Computed values

LaYCo2Ge4 (space group Amm2) / DFT-r2SCAN / B_0: 103 GPa
Br6 K1 Sr2 Tl1 (space group R3) / r²SCAN+rVV10 / electron effective mass for density of states calculations: 0.94 m_0 / N_C (300 K): 2.3e+19 per cm³ / energy separation between the two lowest conduction bands: 0.94 eV / m_h*: 5.8 m_0 / m*_DOS,h: 5.9 m_0 / effective DOS N_v (T = 300 K): 3.6e+20 per cm³
BaCu2RhF8 (space group C2/m) / r²SCAN+U / density of states at the Fermi energy: 0.51 per eV per atom
MnZr2N3 (space group Immm) / DFT-r2SCAN / volume-normalized absorption cross section of a small nanosphere in water (400–700 nm): 12 μm²/μm³ / volume-normalized absorption cross section of a small nanosphere in water (700–1350 nm): 7.3 μm²/μm³